Within RPBE, Mo substituting for Ni at the Σ3 (112)[1-10] symmetric tilt grain boundary in CsCl-type NiAl (one solute atom per 0.80 nm²) (remark: not checked against measurements) is found to have an impurity segregation energy at the most favourable site with respect to a substitutional lattice site in bulk NiAl (negative = exothermic) of -0.40 eV.
Within r2SCAN meta-GGA, substitutional Si on Ni sites at the NiAl(110)/O-terminated α-quartz SiO₂(0001) coincidence interface (substituting for Ni 0.8 Å from the interface plane, one solute atom per 1.74 nm², matched at 15:8 surface cells, rotated by 30°, SiO2 strained by 2.9% and 0.8%) (remark: not checked against measurements; an idealized interface, with no sites tried inside the SiO2; the partner has distorted) is found to have a solute binding energy relative to a substitutional site in bulk NiAl, negative if bound of -1.94 eV.